We ran DFT-LDA on MnRuGe (P6<sub>3</sub>/mmc) (in the unit cell of MnCoGe) and found that its electronic DOS in a window of about ±0.2 eV centered on the Fermi energy is 0.553 states/eV per atom, its spin polarisation in the vicinity of the Fermi level is -10.10 %, its maximum site-projected spin moment is 2.135 μB, its magnetocrystalline anisotropy energy (MAE, easy axis positive) is -0.001 meV per atom, its magnetocrystalline anisotropy energy density (positive for an easy axis) is -0.019 MJ/m³ and its μ<sub>orb</sub> of the most magnetic element is 0.018 μB.
We ran DFT (PBEsol) on MgMnW2O8 (No. 3) (spins parallel) and found that its magnetic moment is 0.4 μ_B/atom.